## a free-standing (101) film of 6 cation layers cut from tetragonal (P42/nmc) ZrO2, indexed on a 3.6 × 3.6 × 5.2 Å cell, bare, doped with 1 Sn for Zr per 45 Å² cell, dopants in the outermost cation layer
LDA on r2SCAN+rVV10 geometries results
remark: not checked against measurements
solution energy (taking up rutile SnO2 and giving off monoclinic ZrO2): 0.180 eV per Sn
dopant-induced shift in the vacuum-level step ΔE_vac (dopant side minus far side): -0.01 eV